Simulation summary

- ordered Cd0.25Zn0.75O (space group P3m1, trigonal), V_O^0 (site 3 of 4), 32-atom cell, from the pure elements: GGA-PBE (remark: doubtful: it includes the strain energy of another functional's geometry) formation enthalpy 1.14 eV
- MoGeSi (space group Pmn2_1, orthorhombic), V_Ge^0 (8-fold site), 24-atom cell, from the pure elements: r²SCAN (remark: doubtful: it includes the strain energy of another functional's geometry) formation enthalpy 2.94 eV